## amorphous In-Ga-Zn-O (In:Ga:Zn = 4:2:3), O atom (neighbours In at 2.01 Å (which has 4 O), In at 2.17 Å (6 O), In at 2.30 Å (6 O), Zn at 2.32 Å (5 O); 2.28 Å from the defect) at an O vacancy (charge +2; the missing O was bonded to 2 In and 1 Zn; nearest metals Zn at 2.0 Å, In at 2.4 Å, In at 2.6 Å, In at 3.1 Å and Zn at 3.1 Å), 1 eV broadening, energy scale calibrated to ZnO's measured peak
LAK with a full core hole on r2SCAN geometries results
remark: not checked against measurements; a learned potential made the glass
X-ray absorption cross-section σ at O K-edge peak 1 of 3: 0.99 Mb
O K-edge XAS peak cross-section (peak 2 of 3): 0.53 Mb
peak absorption cross section σ_peak at the oxygen K edge (3rd peak out of 3): 0.53 Mb

## a-InGaZnO₄ obtained at a quenching rate of 3 K ps⁻¹, O atom (neighbours Ga at 1.89 Å (which has 5 O), In at 2.17 Å (6 O), In at 2.24 Å (6 O), In at 2.36 Å (6 O)), defect-free, quenched sample 4, 1 eV broadening, energy scale calibrated to ZnO's measured peak
LAK with a full core hole on r2SCAN geometries results
remark: not checked against measurements; a learned potential made the glass
X-ray absorption cross-section σ at O K-edge peak 1 of 3: 0.97 Mb
O K-edge XAS peak cross-section (peak 2 of 3): 0.92 Mb
peak absorption cross section σ_peak at the oxygen K edge (3rd peak out of 3): 0.93 Mb

## amorphous In-Ga-Zn oxide (In:Ga:Zn = 4:1:1), O atom (neighbours Ga at 1.94 Å (which has 5 O), Zn at 2.05 Å (4 O), In at 2.21 Å (5 O), In at 2.23 Å (6 O); 2.57 Å from the defect) at an O vacancy (charge +2; the missing O was bonded to 3 In and 1 Zn; nearest metals Zn at 2.1 Å, In at 2.4 Å, In at 2.7 Å, In at 2.8 Å and Ga at 3.2 Å), 1 eV broadening, energy scale calibrated to ZnO's measured peak
LAK with a full core hole on r2SCAN geometries results
remark: not checked against measurements; a learned potential made the glass; includes a lasting rearrangement of the glass
X-ray absorption cross-section σ at O K-edge peak 1 of 2: 1.03 Mb
O K-edge XAS peak cross-section (peak 2 of 2): 0.78 Mb

## amorphous ternary oxide containing indium and gallium in a mole ratio of 1 to 1, O atom (neighbours Ga at 1.87 Å (which has 4 O), Ga at 1.91 Å (6 O), In at 2.06 Å (6 O)), defect-free, quenched sample 3, 1 eV broadening, energy scale calibrated to ZnO's measured peak
r2SCAN with a full core hole results
remark: not checked against measurements; a learned potential made the glass
X-ray absorption cross-section σ at O K-edge peak 1 of 3: 1.06 Mb
O K-edge XAS peak cross-section (peak 2 of 3): 0.79 Mb
peak absorption cross section σ_peak at the oxygen K edge (3rd peak out of 3): 0.73 Mb

## amorphous In-Ga-Zn-O (In:Ga:Zn = 1:1:2), O atom (neighbours Zn at 1.94 Å (which has 3 O), Zn at 1.96 Å (4 O), Zn at 2.11 Å (4 O), Zn at 2.26 Å (4 O); 2.72 Å from the defect) at an O vacancy (charge 0; the missing O was bonded to 1 In, 1 Ga and 2 Zn; nearest metals Ga at 1.7 Å, Zn at 1.7 Å, In at 1.8 Å, Zn at 2.3 Å and In at 3.4 Å), 1 eV broadening, energy scale calibrated to ZnO's measured peak
LAK with a full core hole on r2SCAN geometries results
remark: not checked against measurements; a learned potential made the glass
X-ray absorption cross-section σ at O K-edge peak 1 of 2: 1.08 Mb
O K-edge XAS peak cross-section (peak 2 of 2): 0.45 Mb

## amorphous In-Ga-Zn-O (In:Ga:Zn = 5:1:6), O atom (neighbours Zn at 1.91 Å (which has 4 O), In at 2.12 Å (6 O), In at 2.22 Å (6 O), In at 2.51 Å (6 O)), defect-free, quenched sample 3, rearranged to a lower form, 1 eV broadening, energy scale calibrated to ZnO's measured peak
LAK with a full core hole on r2SCAN geometries results
remark: not checked against measurements; a learned potential made the glass
X-ray absorption cross-section σ at O K-edge peak 1 of 4: 0.97 Mb
O K-edge XAS peak cross-section (peak 2 of 4): 0.78 Mb
peak absorption cross section σ_peak at the oxygen K edge (3rd peak out of 4): 0.73 Mb
O K-edge absorption cross section at the 4th of 4 peaks: 0.34 Mb

## amorphous In-Ga-Zn-O (In:Ga:Zn = 2:2:1), O atom (of a hydroxyl; neighbours Ga at 1.91 Å (which has 5 O), Zn at 2.08 Å (5 O); H at 0.971 Å; 0.97 Å from the defect) at interstitial H (charge +1; as a hydroxyl; nearest metals Ga at 2.4 Å, Zn at 2.5 Å, Ga at 2.5 Å, Ga at 2.8 Å and In at 2.9 Å), 1 eV broadening, energy scale calibrated to ZnO's measured peak
LAK with a full core hole on r2SCAN geometries results
remark: not checked against measurements; a learned potential made the glass; includes a lasting rearrangement of the glass
X-ray absorption cross-section σ at O K-edge peak 1 of 2: 1.63 Mb
O K-edge XAS peak cross-section (peak 2 of 2): 0.69 Mb

## amorphous In-Ga-Zn-O (In:Ga:Zn = 3:1:1), O atom (neighbours Ga at 1.82 Å (which has 4 O), In at 2.07 Å (5 O), In at 2.09 Å (6 O)), defect-free, quenched sample 4, 1 eV broadening, energy scale calibrated to ZnO's measured peak
r2SCAN with half a core hole results
remark: not checked against measurements; a learned potential made the glass
X-ray absorption cross-section σ at O K-edge peak 1 of 4: 0.98 Mb
O K-edge XAS peak cross-section (peak 2 of 4): 0.92 Mb
peak absorption cross section σ_peak at the oxygen K edge (3rd peak out of 4): 0.86 Mb
O K-edge absorption cross section at the 4th of 4 peaks: 0.49 Mb

## amorphous In-Ga-Zn-O (In:Ga:Zn = 2:1:1), O atom (neighbours Ga at 2.03 Å (which has 5 O), In at 2.03 Å (4 O), In at 2.14 Å (5 O), In at 2.39 Å (7 O); 2.75 Å from the defect) at an O vacancy (charge +2; the missing O was bonded to 3 In and 1 Zn; nearest metals In at 2.4 Å, Zn at 2.5 Å, In at 2.6 Å, In at 2.6 Å and In at 3.4 Å), 1 eV broadening, energy scale calibrated to ZnO's measured peak
r2SCAN with half a core hole results
remark: not checked against measurements; a learned potential made the glass
X-ray absorption cross-section σ at O K-edge peak 1 of 4: 0.80 Mb
O K-edge XAS peak cross-section (peak 2 of 4): 0.86 Mb
peak absorption cross section σ_peak at the oxygen K edge (3rd peak out of 4): 0.94 Mb
O K-edge absorption cross section at the 4th of 4 peaks: 0.54 Mb

## amorphous In₂O₃ (a-In₂O₃), O atom (neighbours In at 2.04 Å (which has 5 O), In at 2.06 Å (6 O), In at 2.06 Å (5 O)), defect-free, quenched sample 2, 1 eV broadening, energy scale calibrated to ZnO's measured peak
LAK with a full core hole on r2SCAN geometries results
remark: not checked against measurements; a learned potential made the glass
X-ray absorption cross-section σ at O K-edge peak 1 of 3: 0.67 Mb
O K-edge XAS peak cross-section (peak 2 of 3): 0.88 Mb
peak absorption cross section σ_peak at the oxygen K edge (3rd peak out of 3): 0.91 Mb

## amorphous In-Ga-Zn oxide (In:Ga:Zn = 5:1:3), O atom (neighbours Ga at 1.85 Å (which has 4 O), Zn at 1.97 Å (4 O), In at 2.24 Å (6 O), Zn at 2.47 Å (4 O)), defect-free, quenched sample 2, 1 eV broadening, energy scale calibrated to ZnO's measured peak
r2SCAN with a full core hole results
remark: not checked against measurements; a learned potential made the glass
X-ray absorption cross-section σ at O K-edge peak 1 of 2: 0.96 Mb
O K-edge XAS peak cross-section (peak 2 of 2): 1.03 Mb

## amorphous In-Ga-Zn-O (In:Ga:Zn = 1:3:6), O atom (neighbours Ga at 1.85 Å (which has 4 O), Ga at 1.85 Å (4 O), Zn at 2.02 Å (3 O); 3.46 Å from the defect) at an O vacancy (charge 0; the missing O was bonded to 1 Ga and 2 Zn; nearest metals Ga at 1.5 Å, Zn at 1.6 Å, Zn at 2.6 Å, Ga at 2.9 Å and Zn at 3.7 Å), 1 eV broadening, energy scale calibrated to ZnO's measured peak
r2SCAN with half a core hole results
remark: not checked against measurements; a learned potential made the glass; includes a lasting rearrangement of the glass
X-ray absorption cross-section σ at O K-edge peak 1 of 3: 0.73 Mb
O K-edge XAS peak cross-section (peak 2 of 3): 1.36 Mb
peak absorption cross section σ_peak at the oxygen K edge (3rd peak out of 3): 0.46 Mb

## amorphous In-Ga-Zn-O (In:Ga:Zn = 1:3:2), O atom (neighbours Ga at 1.79 Å (which has 4 O), Zn at 1.93 Å (5 O), Zn at 1.94 Å (4 O)), defect-free, quenched sample 2, 1 eV broadening, energy scale calibrated to ZnO's measured peak
r2SCAN with a full core hole results
remark: not checked against measurements; a learned potential made the glass
X-ray absorption cross-section σ at O K-edge peak 1 of 4: 0.95 Mb
O K-edge XAS peak cross-section (peak 2 of 4): 0.98 Mb
peak absorption cross section σ_peak at the oxygen K edge (3rd peak out of 4): 0.96 Mb
O K-edge absorption cross section at the 4th of 4 peaks: 0.53 Mb

## amorphous In-Ga-Zn-O (In:Ga:Zn = 3:1:2), O atom (neighbours Ga at 1.83 Å (which has 5 O), Zn at 1.90 Å (4 O), In at 2.12 Å (6 O)), defect-free, quenched sample 4, 1 eV broadening, energy scale calibrated to ZnO's measured peak
LAK with a full core hole on r2SCAN geometries results
remark: not checked against measurements; a learned potential made the glass
X-ray absorption cross-section σ at O K-edge peak 1 of 4: 1.37 Mb
O K-edge XAS peak cross-section (peak 2 of 4): 0.67 Mb
peak absorption cross section σ_peak at the oxygen K edge (3rd peak out of 4): 0.47 Mb
O K-edge absorption cross section at the 4th of 4 peaks: 0.44 Mb

## amorphous In-Ga oxide (In:Ga = 3:1), O atom (neighbours Ga at 1.85 Å (which has 4 O), In at 2.19 Å (5 O), In at 2.21 Å (6 O), In at 2.34 Å (5 O)), defect-free, quenched sample 3, 1 eV broadening, energy scale calibrated to ZnO's measured peak
LAK with a full core hole on r2SCAN geometries results
remark: not checked against measurements; a learned potential made the glass
X-ray absorption cross-section σ at O K-edge peak 1 of 2: 0.99 Mb
O K-edge XAS peak cross-section (peak 2 of 2): 0.79 Mb

## amorphous In-Ga-Zn-O (In:Ga:Zn = 2:1:2), O atom (neighbours Zn at 1.95 Å (which has 5 O), Zn at 2.10 Å (5 O), Zn at 2.11 Å (5 O), In at 2.22 Å (6 O)), defect-free, quenched sample 3, 1 eV broadening, energy scale calibrated to ZnO's measured peak
r2SCAN with a full core hole results
remark: not checked against measurements; a learned potential made the glass
X-ray absorption cross-section σ at O K-edge peak 1 of 4: 1.32 Mb
O K-edge XAS peak cross-section (peak 2 of 4): 0.66 Mb
peak absorption cross section σ_peak at the oxygen K edge (3rd peak out of 4): 0.55 Mb
O K-edge absorption cross section at the 4th of 4 peaks: 0.50 Mb

## amorphous In-Zn oxide (In:Zn = 1:3), O atom (neighbours Zn at 1.98 Å (which has 4 O), Zn at 2.00 Å (4 O), Zn at 2.06 Å (4 O), Zn at 2.09 Å (4 O)), defect-free, quenched sample 1, 1 eV broadening, energy scale calibrated to ZnO's measured peak
r2SCAN with a full core hole results
remark: not checked against measurements; a learned potential made the glass
X-ray absorption cross-section σ at O K-edge peak 1 of 3: 1.19 Mb
O K-edge XAS peak cross-section (peak 2 of 3): 0.60 Mb
peak absorption cross section σ_peak at the oxygen K edge (3rd peak out of 3): 0.43 Mb